Simulation summary

| compound | case | functional | remark | result |
|---|---|---|---|---|
| single gas-phase pair of neutral Ar and Y atoms | lowest state found, impact parameter b = 0, vs. Ecm | scalar-relativistic CCSD(T) | not checked against measurements | distance of closest approach (at 1 eV) 2.415 Å; distance of closest approach (at 3 eV) 2.085 Å; distance of closest approach (at 10 eV) 1.742 Å; distance of closest approach (at 30 eV) 1.425 Å; distance of closest approach (at 100 eV) 1.086 Å; distance of closest approach (at 300 eV) 0.811 Å |
| gaseous HfCl(NMe2) | name: chloro(dimethylamido)hafnium | ωB97M-V//ωB97X-D3(BJ) | the spin-orbit correction may lower a closed shell slightly too much | change in the cation's energy on relaxing from the neutral's geometry -0.29 eV; change in the anion's energy on relaxing from the neutral's geometry -0.15 eV |
| gaseous HSO2⁺ | singlet, rearranged, cation of: hydridodioxosulfur | ωB97X-D3(BJ) | - | Hirshfeld charge on the S atom 0.79 e; least positive Hirshfeld charge on one O atom -0.05 e; most positive Hirshfeld charge on one O atom -0.04 e; Hirshfeld charge on the H atom 0.29 e |
| (CH3)3CN adlayer on the Mo(110) surface | 1.12 nm² of surface per periodic cell | RPBE//rev-vdW-DF2 | not checked against measurements | mean formation energy per adsorbate (0.9 per nm², against CH4(g), NH3(g) and H2(g)) 2.51 eV; mean formation energy per adsorbate (1.8 per nm², against CH4(g), NH3(g) and H2(g)) 2.55 eV; mean formation energy per adsorbate (2.7 per nm², against CH4(g), NH3(g) and H2(g)) 2.73 eV; mean formation energy per adsorbate (3.6 per nm², against CH4(g), NH3(g) and H2(g)) 3.05 eV |
| gaseous ZrMeF3⁺ | doublet, cation of: trifluoro(methyl)zirconium | ωB97X-D3(BJ) | - | Zr-C distance 2.523 Å; Zr-F distance (center to ligand) 1.856 Å; smallest C-Zr-F angle 104 degrees; largest C-Zr-F angle 105 degrees; F-Zr-F angle 114 degrees |
| baddeleyite-type hafnium(IV) oxide | Ru_Hf center, charge -1, spin 1/2, about C1 symmetry, nucleus: O with 1 Ru at 2.00 Å and 2 Hf at 2.04 to 2.06 Å, 2.0 Å from the atom with the most spin | r2SCAN on HSE06 geometries | - | quadrupole coupling eQVzz/h of ¹⁷O -3.55 MHz; net spin on the atom (in its Voronoi cell) 0.023 electrons |
| a-InGaZnO4 obtained at a quenching rate of 3 K ps⁻¹ | O atom (bonded to 1 In and 2 Ga; to 2 In and 2 Ga without the defect; 3.87 Å from the defect) at interstitial H (charge -1; as a hydroxyl; nearest metals Ga at 2.4 Å, Ga at 2.4 Å, In at 2.6 Å, In at 2.7 Å and In at 2.9 Å) | LAK on r2SCAN geometries | such values missed their lab check; a learned potential made the glass; metals trap two of the electrons, and in HSE06 such forms are almost never as stable as charge +1 | quadrupole coupling C_Q of ¹⁷O -4.44 MHz |
| bare (010) face of beta-Ga2O3 | O atom (in ClMoO2; bonded to Mo) of the adsorbed product of the step MoO2Cl2 → MoO2Cl* + Cl*, at a coverage of 0.73/nm² | r2SCAN ΔSCF on r2SCAN+rVV10 geometries | its lab check passed, but had no case like this; the surface is metastable, as it has a lower form; the product may have lower forms; less sure, as electrons probably drifted into a level that the hole pulls down | core-level O 1s binding energy (from the vacuum level of the adsorbate-free surface, calibrated to one measured line) 537.35 eV; core-level O 1s binding-energy shift (relative to the substrate's own line) 1.01 eV; final-state (screening) part of the O 1s shift (relative to the substrate's own line) -0.53 eV |
| gaseous WCl(OH) | name: chloro(hydroxo)tungsten | binary-encounter-Bethe (BEB) theory on Hartree-Fock orbitals with an ωB97M-V threshold | not checked against measurements; Hartree-Fock's electronic state may differ from DFT's; a ground state's spin is unsure | total electron-impact ionization cross section at 50 eV 9.47 Å²; total electron-impact ionization cross section at 70 eV 9.88 Å²; total electron-impact ionization cross section at 100 eV 9.56 Å²; total electron-impact ionization cross section at 200 eV 7.60 Å²; total electron-impact ionization cross section at 500 eV 4.49 Å²; total electron-impact ionization cross section at 1000 eV 2.73 Å² |
| (101)-oriented α-cristobalite SiO2 with a single-silanol surface concentration of 4.9 × 10¹⁴ cm⁻² | Cl atom (in CHCl3MoO2; bonded to Mo; Cl-Mo 2.29 Å; one of 2 alike) of the adsorbed product of the step O-MoCl4* + HCOOH → O-MoCl3(O2CH)* + HCl (earlier: MoCl5 binds at O-H and loses Cl as HCl), at a coverage of 0.61/nm² | r2SCAN on r2SCAN+rVV10 geometries | the product may have lower forms | Bader charge of Cl (ground state) -0.42 e; Bader charge of Cl (with the core hole, counting its charge) 0.12 e; adsorbate's gain of Bader electrons with the core hole (which overstates the charge transfer) 0.16 |
| bare Ru(0001) | surface Ru atom (bonded to 9 Ru, and to 2 C of the adsorbate; 0.3 Å above the adsorbate-free surface's top heavy atom) beside reacted W(CO)6 (split into C5O5W (on Ru) and CO (on Ru)), coverage 0.99 per nm² | PBEsol ΔSCF on r2SCAN+rVV10 geometries | its lab check passed, but had no case like this; other products may be lower | core-level Ru 3d5/2 binding energy (from the Fermi level, calibrated to one measured line) 279.75 eV; core-level Ru 3d5/2 binding-energy shift (relative to the substrate's own line) -0.25 eV |
| amorphous Al2O3 with 7.2 OH per nm² | 1-hexene adsorbed, 1.11 nm² cell, gas at 10 Pa | transition-state theory on r2SCAN+rVV10 | not checked against measurements; one patch of a glass that a learned potential made; the slab has a lower form | log10 of the equilibrium fractional coverage by the intact molecule, ignoring reactions (250 °C) -6.4 |
| an isolated pair of neutral Rh and W atoms | lowest electronic state found, relative to the separate atoms | scalar-relativistic PBE0 | not checked against measurements | interaction energy (0.9 Å apart) 380.9 eV; interaction energy (1 Å apart) 226.5 eV |
| amorphous 1:3:2 indium-gallium-zinc oxide | O atom (neighbours Ga at 1.85 Å (which has 4 O), Ga at 1.89 Å (4 O), Ga at 1.96 Å (5 O)), pristine, quenched model 4, 1 eV broadening, energies calibrated against the measured ZnO peak | r2SCAN with half a core hole | such values missed their lab check; a learned potential made the glass | onset of the O K-edge absorption (where the cross-section reaches 0.25 Mb) 533.04 eV; centroid of the O K-edge absorption (over 528 to 548 eV) 539.30 eV; peak energy of the O K-edge absorption (1st of 2 peaks) 537.6 eV; peak energy of the O K-edge absorption (2nd of 2 peaks) 539.8 eV |
| fluorinated wurtzite ZnO(10-10) with 11.9 F/nm² | reaction Zn* + 2 F* + 2 SiH4(g) → Zn vacancy + ZnH2(g) + 2 SiH3F(g) at a top Zn atom (originally bonded to 4 F and 1 O), simulation cell with a 1.34 nm² cross-section parallel to the surface | RPBE//r2SCAN+rVV10 | r2SCAN+rVV10 missed its lab check on which materials etch; the surface is metastable, as it has a lower form | overall reaction energy per atom removed 0.33 eV |
| Gd,Si-codoped polar orthorhombic (Pca2_1) HfO2 with Gd on 6.25% and Si on 3.12% of the cation sites and compensating vacancies on 1.56% of the O sites | zero external stress, single Hf29Gd2SiO63 SQS cell, concerted ferroelectric switching by O migration across the cation layers via Pbcm | DFT-PBEsol | not checked against measurements | switching barrier 144.3 meV per formula unit; energy of the reversed state relative to the start, with the dopants left in place 10.9 meV per formula unit; spontaneous polarization (half the charge switched along c) 70.3 μC/cm² |